Calculated properties

At the rev-vdW-DF2 level, CF* on Cu(111) shows a net atoms-in-molecules (AIM) charge of the adsorbate of -0.47 e, an adsorbate-induced work function change, one adsorbate per 0.9 nm² of 0.10 eV and a wavenumber of the stiffest harmonic adsorbate mode of 1130 cm⁻¹.